With DFT-PBEsol, we obtain for a neutral vacancy on the Ta sublattice in VTaCSi (P-3m1) (32 atoms per supercell) a DOS within ~0.4 eV of E_F of 0.463 states/eV per atom.
Calculations on Zr substituting for Hf in HfRhNiZn (I-4m2) (1 in 8) with DFT-r2SCAN yield a DOS within ~0.4 eV of E_F of 0.367 states/eV per atom.
With r2SCAN+rVV10, we obtain for a N-on-C substitution in Fe2CoGaC (P2/m) (1 of 6 replaced) a DOS within ~0.4 eV of E_F of 0.559 states/eV per atom, a degree of spin polarisation around E_F of -45.39 %, a total spin moment m_s of the cell of 32.41 Bohr magnetons and a highest spin moment of any atom of 2.230 Bohr magnetons.
Calculations on Zr3TaSe8 (C2/m) with r2SCAN+D3(BJ)-ATM yield a DOS within ~0.4 eV of E_F of 0.308 states/eV per atom.